Simulation summary

Within DFT-r2SCAN, BeEu3O5 (space group Pnma) is found to have a ρλ product along the least favorable axis of 186 ×10⁻¹⁶ Ω m² and a transport spin polarization of 100 %.
Within r2SCAN+U, AgCo2CuF8 (space group Cmmm) is found to have a saturation magnetisation μ_0M_s of 0.32 T and a spin polarization at the Fermi level of 100 %.
SrPaUS6 (space group P-31c) was studied in r2SCAN+rVV10 shifted to the HSE06 gap, where its ordinary refractive index at 589 nm equals 2.62 and its refractive index n in the crystallographic c direction at λ = 589 nm equals 2.34.
Within DFT-r2SCAN, Ca2NbO6Y (space group P21/c) is found to have an energy offset between the first and second valence bands of 0.00 eV.